First-principles data

- O vacancy in a-InGaZnO4, averaged over samples, Fermi level at EC, chemical potential from ½O2: HSE06 (remark: a learned potential made the glass; not checked against measurements) E_form,min + E_mig (long-range), charge +2 3.53 eV